Computed values

formula, system, functional, spin population summed over all B atoms [electrons], spin population summed over all C atoms [electrons], spin population summed over all H atoms [electrons], spin population summed over all N atoms [electrons]
zinc-blende boron nitride, "C–H defect pair (C_B–H_i), S = 1/2 center, net charge +1, symmetry ~C3v", DD-PBE0 on HSE06 geometries, 0.11, 0.46, 0.11, 0.32